Mo3S3Se2Te in P1, #1, neutral vacant S site (site 2 of 3), supercell size: 36 atoms | HSE06+D3(BJ) | computed widest DOS gap near the Fermi level E_F 0.888 eV | computed gap between the highest occupied and lowest unoccupied levels 0.888 eV
BaVO3Cl in Pnma, S substituting for O (2-fold site), 1 in 24 | DFT-HSE06 | computed widest DOS gap near the Fermi level E_F 2.941 eV | computed gap between the highest occupied and lowest unoccupied levels 2.941 eV